{"formula": "TiWN2", "sg": "R-3m, no. 166", "xc": "LDA", "remark": "doubtful: it includes the strain energy of another functional's geometry", "formation energy [eV/atom]": -1.24}
{"formula": "TiWC", "sg": "P3m1", "xc": "PBEsol", "density of states N(E) averaged over approximately E_F ± 0.2 eV [states/eV per atom]": 0.360, "Fermi velocity averaged over the Fermi surface [10⁵ m/s]": 2.158}